DFT results

Q: What does RPBE//rev-vdW-DF2 give for the surface reaction CH(a) → C(a) + H(a) on the Mo(111) facet?
A: The activation barrier relative to the adsorbed reactant is 0.78 eV.

Task: estimate the rev-vdW-DF2 result for the step in which adsorbed CH2C and adsorbed O react to give adsorbed CHC and adsorbed OH on Ru(0001) (remark: this method missed its lab check).
Answer: activation energy relative to the separately adsorbed reactants 1.84 eV

Q: What does r²SCAN-D4//ωB97X-D3(BJ) give for the gas-phase ligand exchange Ga(CH3)3 + AlCl3 → Ga(CH3)2Cl + Al(CH3)Cl2 (remark: not checked against measurements)?
A: The ΔH_rxn at 298 K is -14.2 kJ/mol.

Q: What does PBEsol give for ZrO2 in the tetragonal P42/nmc phase with 18.8% titanium substitution on the cation sublattice (stress-free, one quasi-random Zr26Ti6O64 cell) (remark: the same calculation in r2SCAN+rVV10 missed its lab check; the tetragonal cell is distorted, and is tetragonal only on average)?
A: The energy relative to the polar orthorhombic Pca2_1 phase is 0.3 meV per formula unit.